Calculated properties

Within LDA, the (100) surface of TiNiSi2 (space group Pmmn) (7.7 Å film) is found to have a work function of 4.8 eV.
The (100) facet of GeSiW (space group I4mm) (9.9 Å film) was studied in WC, where its work function equals 4.7 eV.
The (11-20) facet of AsCo2I (space group P-6m2) (10.8 Å film) was studied in PBE, where its work function equals 4.5 eV.
The (10-10) facet of magnesium silicon phosphide (MgSiP2) (space group R-3m) (4.1 Å film) was studied in PBE, where its work function equals 4.9 eV.
Within PBEsol, the (010) surface of RhCoPt2 (space group C2/m) (5.4 Å film) is found to have a work function of 5.1 eV.
Within r²SCAN, the (001) facet of Ge5SiTa3 (space group C2) (20.3 Å film) is found to have a work function of 4.5 eV.
Within PBEsol, the (010) surface of FeCu4Al5 (space group C2/m) (4.0 Å film) is found to have a work function of 4.6 eV.
Within PBEsol, the (10-10) facet of rhodium monoboride (RhB) (space group P63/mmc) (11.6 Å film) is found to have a work function of 4.5 eV.
Within r²SCAN, the (110) facet of half-Heusler hafnium nickel tin (8.6 Å film) is found to have a work function of 4.2 eV.
The (11-20) facet of C2HfSi (space group R3m) (5.0 Å film) was studied in PBE, where its work function equals 3.5 eV.
Measurements on Mg (P63/mmc) find a work function of 3.69 eV (photoelectric effect). Within PBEsol, the (001) surface of Mg (space group Fm-3m) (20.3 Å film) is found to have a work function of 3.7 eV.
The (11-20) surface of PtAuIn4 (space group R-3m) (4.6 Å film) was studied in PBEsol, where its work function equals 4.2 eV.
Within PBE, the (111) facet of L12 Ir3V (8.8 Å film) is found to have a work function of 5.1 eV.
Within PBE+D3(BJ), an atomically thin sheet of HfS2Se2Sn (space group P2/m) (3 layers) is found to have a work function of 5.9 eV.
An atomically thin sheet of HfTaTe4 (space group P2/m) (2 layers) was studied in r²SCAN+rVV10, where its work function equals 4.6 eV.
The (10-10) facet of Mo2Nb (space group P-3m1) (15.5 Å film) was studied in r²SCAN+rVV10, where its work function equals 4.1 eV.
The (100) facet of O4TiW (space group Pmn21) (4.3 Å film) was studied in r²SCAN, where its work function equals 4.3 eV.
In the lab, Ag (Fm-3m) shows a work function of 4.52 eV. Within revPBE, the (10-10) facet of hcp silver (12.4 Å film) is found to have a work function of 4.1 eV.
The (110) surface of V2CN (space group P4/mmm) (6.2 Å film) was studied in PBE, where its work function equals 4.0 eV.
Within PBE, the (100) surface of LaPdRuSn2 (space group I-4m2) (6.7 Å film) is found to have a work function of 3.5 eV.
A thin (0001)-oriented layer of tantalum digermanide (TaGe2) (about 9 Å thick) was studied in PBE, where its work function equals 4.3 eV.
The (11-20) facet of NNbTa (space group P3m1) (7.7 Å film) was studied in PBE, where its work function equals 3.6 eV.
The (010) facet of PdSi2Ti (space group Pmc21) (14.4 Å film) was studied in PBE, where its work function equals 4.6 eV.
In experiments on MoN (phase not stated), the work function is 5.33 eV (capacitor top electrode material). Within PBE, the (10-10) facet of NiAs-type molybdenum mononitride (space group P63/mmc) (7.5 Å film) is found to have a work function of 3.7 eV.
The (10-10) facet of CoRh (space group P63/mmc) (6.8 Å film) was studied in PBEsol, where its work function equals 5.0 eV.
In experiments on Pd2Si (P-62m), the work function is 5.1 eV (approximate mid-value of reported values). Within PBEsol, the (10-10) facet of hexagonal palladium silicide (22.4 Å film) is found to have a work function of 4.8 eV.
The (100) facet of Cr2N2NbW (space group P4/nmm) (4.5 Å film) was studied in r²SCAN (remark: doubtful), where its work function equals 4.3 eV.
Within PBE, a thin (001)-oriented layer of iron (Fe) (about 9 Å thick) is found to have a work function of 4.7 eV.
An atomically thin sheet of GeSb2Se2Te2 (space group R3m) (2 layers) was studied in LDA (remark: doubtful), where its work function equals 5.8 eV.
A thin (11-20)-oriented layer of diyttrium carbide (Y2C) (about 7 Å thick) was studied in LDA, where its work function equals 2.9 eV.
Within PBEsol, the (11-20) facet of O3-NaO2Rh (9.4 Å film) is found to have a work function of 3.7 eV.
Within PBE, the (001) facet of MoTi (space group P21/m) (5.1 Å film) is found to have a work function of 3.4 eV.